We ran HSE06 on Rh_Si in zincblende GeSi and found that its distance from the Rh atom to its nearest neighbour, Ge (charge +1) is 2.41 Å, its displacement of the Rh atom from the lattice site (charge +1) is 0.09 Å, its distance from the Rh atom to its nearest neighbour, Ge (charge 0) is 2.38 Å, its displacement of the Rh atom from the lattice site (charge 0) is 0.07 Å, its distance from the Rh atom to its nearest neighbour, Ge (charge -1) is 2.32 Å and its displacement of the Rh atom from the lattice site (charge -1) is 0.31 Å.